Simulation summary

According to DFT (r2SCAN), S1 Se1 Si2 Zr2 (space group P4mm) has a permittivity at 633 nm (ε1) of 11 and a permittivity at 633 nm (ε2) of 12.
According to DFT (r2SCAN), Rh1 Zr5 (space group P4/mmm) has a permittivity at 633 nm (ε1) of -3.4 and a permittivity at 633 nm (ε2) of 23.
According to DFT (r2SCAN), Ni5 Si1 Zr1 (space group P4/mmm) has a permittivity at 633 nm (ε1) of -1.5 and a permittivity at 633 nm (ε2) of 35.
According to DFT (r2SCAN), Mo1 Pd1 Zr6 (space group I4/mmm) has a permittivity at 633 nm (ε1) of -4.3 and a permittivity at 633 nm (ε2) of 27.